DFT results

crystal  symmetry  case  functional  remark  result
Au1 Ni1 Pd1 Sn2(11$\bar{2}$0) slab  No. 156  film 4.4 angstroms in thickness  DFT-PBEsol  -  surface formation energy 0.9 J m⁻²
Al4 Co2 Rh1(10$\bar{1}$1) slab  No. 166  film 10.4 angstroms in thickness  DFT-PBEsol  -  DOS within ~0.2 eV of E$_F$ 0.567 states/eV per atom; spin polarisation near the Fermi level -6.04 %; largest on-site spin moment 0.865 Bohr magnetons
Hf2 Ni1 Pt1 Si2(11$\bar{2}$0) slab  No. 160  film 10.4 angstroms in thickness  TASK  -  ionisation energy 3.7 eV
Pt1 Se8 Sn2 Ti1  No. 10  V$_{Se}^{×}$ center (next to 2 Sn and 1 Ti), supercell size: 24 atoms  r2SCAN+rVV10  -  DOS within ~0.4 eV of E$_F$ 0.177 states/eV per atom
potassium hydrosulfide  No. 26  P$_{S}$ center (site 2 of 2), site fraction 1/8  DFT-PBEsol  -  a-axis lattice constant 8.382 angstrom; lattice parameter b 4.608 angstrom; c lattice constant 9.547 angstrom; mean separation between the doped site and its nearest neighbour (NN) 1.449 angstrom; per-atom volume change ΔV/V$_0$ 1.925 %
Ba1 Cd2 Rb2 S2 Se2  No. 8  -  WC  doubtful: it includes the strain energy of another functional's geometry  formation energy -1.1 eV atom⁻¹
AgAsO3  R-3  -  DFT-PBEsol  -  theoretical bandgap energy 0.3 eV
As1 Sc3 Te1  No. 11  -  PET-OMat-S (machine-learned potential)  -  formation energy -1.0 eV atom⁻¹
Pd7Cu4Ga  P-3m1  (10-10) surface, 3.7 Å film  r2SCAN+rVV10  -  WF 4.8 eV
Ca1 N2 Ti1  No. 59  Si$_{N}$ center (6-fold site), site fraction 1/16  r2SCAN+D3(BJ)  -  total magnetic moment per cell 1 Bohr magnetons; largest on-site spin moment 0.284 Bohr magnetons
Ti4SnC2P  P-6m2  (11-20) surface, 6.3 Å film  DFT-PBEsol  -  WF 3.7 eV
La2AsSe  Pmmn  neutral Se vacancy, 32-atom cell  DFT-r2SCAN  -  DOS within ~0.4 eV of E$_F$ 0.453 states/eV per atom
W3Al4  I4/mmm  -  MS-PBEl  -  DOS within ~0.4 eV of E$_F$ 0.638 states/eV per atom
Ag4 Sc1(1 1 0) slab  No. 87  film 13.8 angstroms in thickness  DFT-HSE06  -  WF 4.1 eV
MgAu2Ga  P63/mmc  -  MGGAC  -  theoretical bandgap energy 0.0 eV
Ag3 Bi1 Se4  No. 12  S$_{Se}$ center (next to 4 Ag and 2 Bi), site fraction 1/16  mBEEF  -  DOS within ~0.4 eV of E$_F$ 0.386 states/eV per atom
La4PtCu3  Pmm2  -  HISS+SOC  -  theoretical bandgap energy 0.0 eV
Ag6Cu3Al2In  C2/m  -  DFT-HSE06  -  theoretical bandgap energy 0.0 eV
Hf1 Ni1 P1  No. 62  -  TM  -  DOS within ~0.4 eV of E$_F$ 0.491 states/eV per atom
Pd6Ge2Sb  P-62m  (10-10) surface, 18.5 Å film  MS0  doubtful: it includes the strain energy of another functional's geometry  surface formation energy 1.4 J m⁻²
B2 iron monosilicide  -  -  PBEsol+SOC  -  DOS within ~0.4 eV of E$_F$ 0.507 states/eV per atom
ScGa2AlO6  C2/c  (001) surface, 7.7 Å film  BEEF-vdW  doubtful: it includes the strain energy of another functional's geometry  surface formation energy 1.4 J m⁻²
Cs2 F5 O1 V1(1 0 0) slab  No. 107  film 9.3 angstroms in thickness  DFT-HSE06  -  theoretical bandgap energy 4.6 eV
Ti5In2Bi  I4/mmm  Ag substituting for In, 1 in 8  r2SCAN+SOC  -  DOS within ~0.4 eV of E$_F$ 0.944 states/eV per atom